Calculated properties

Task: estimate the DFT-HSE06 result for NaSr₂AlP₃ (C2/m, monoclinic).
Answer: computed min. direct gap 0.98 eV and computed band gap including spin-orbit coupling 0.97 eV

Task: estimate the r²SCAN+U result for Y2CoRhO6 (P21/c).
Answer: V/N 11 Å^3/atom

Q: What does r²SCAN+U give for Ca₃Fe₇Si₆O₂₄ (P1, triclinic)?
A: The distance to the convex hull is 25 meV atom⁻¹ and the density ρ is 4.17 g/cm³.

Task: estimate the r²SCAN+SOC result for C₈H₆F₃NO (P1̄, triclinic).
Answer: spin-splitting energy ΔE (VB) 0.00 meV, linear-in-k valence-band spin-splitting parameter 0.00 eV Å, conduction-electron spin splitting 0.00 meV and linear spin-splitting coefficient of the conduction band 0.00 eV Å

Q: What does DFT-HSE06 give for InGaWO₆ (P3̄1c, trigonal)?
A: The computed min. direct gap is 4.27 eV, the computed band gap including spin-orbit coupling is 4.07 eV and the computed Eg^dir (with SOC) is 4.24 eV.

Q: What does r²SCAN+U+rVV10 give for Tl₂CuVCl₆ (P3̄m1, trigonal)?
A: The shortest V–Cl distance is 2.40 angstrom, the shortest Cu–Cl distance is 2.48 angstrom and the shortest Tl–Cl distance is 3.37 angstrom.

Q: What does r²SCAN+rVV10 give for C11H14Ag2I3NS2 (P-1)?
A: The C24 is -2.4 GPa, the C25 is 2.6 GPa, the C26 is -0.7 GPa, the C34 is 1.1 GPa, the C35 is 1.5 GPa and the C36 is -2.1 GPa.

Q: What does r²SCAN+U give for V3(PO4)4 (P21/c)?
A: The electron DOS effective mass is 2.9 m0, the electron effective density of states (Nc) at 300 K is 1.3e+20 per cm³, the ΔE to next CB (same spin) is 0.00 eV, the E_CBM(opposite spin) − E_CBM is 0.86 eV, the valence-band hole effective mass is 8.5 m0 and the density of states effective mass of holes is 7.3 m0.

Q: What does r²SCAN+rVV10 shifted to the HSE06 gap give for BaAgAuGeS₄ (C2, monoclinic)?
A: The refractive index at 589 nm for light polarized along b is 2.56, the refractive index at 589 nm nearly normal to the bc plane is 2.70 and the principal refractive index at 589 nm (axis inclined 5° to c) is 2.76.

Q: What does r²SCAN+U give for LiAc₃Mn₂O₉ (P3̄m1, trigonal)?
A: The effective mass of conduction electrons within the a–b plane is 1.4 m0 and the electron effective mass me* along the c direction is 2.0 m0.

Q: What does DFT-r2SCAN give for Ca₂IrCu₃Sn₄ (P4̄m2, tetragonal)?
A: The ratio of absorption cross-section to particle volume for a small sphere suspended in water at wavelengths of 400 to 700 nm is 23 μm²/μm³ and the ratio of absorption cross-section to particle volume for a small sphere suspended in water at wavelengths of 700 to 1350 nm is 4.4 μm²/μm³.

Q: What does DFT-r2SCAN give for SrGa₂(SeO₃)₄ (P1̄, triclinic)?
A: The C11 is 150 GPa, the C12 is 39.5 GPa, the C13 is 41.5 GPa, the C22 is 84.6 GPa, the C23 is 40.0 GPa and the C33 is 99.7 GPa.

Q: What does DFT-r2SCAN give for Ni₂Sn₅ (C2/c, monoclinic)?
A: The ρ × λ (worst axis) is 21.3 ×10⁻¹⁶ Ω m².

Task: estimate the DFT-r2SCAN result for ScMgIr₂Ga₂ (P3̄m1, trigonal).
Answer: mean Bader atomic volume of scandium 10.6 Å³, mean Bader atomic volume of magnesium 5.1 Å³, mean Bader atomic volume of iridium 25.3 Å³ and mean Bader atomic volume of gallium 14.1 Å³

Q: What does r²SCAN+SOC give for K₄Au₂BiSb (Amm2, orthorhombic)?
A: The electronic band gap at the r2SCAN+SOC level is 1.09 eV.

Q: What does r²SCAN+rVV10 give for InBi₂ (P2₁/m, monoclinic)?
A: The density of states at the Fermi level is 0.33 per eV per atom.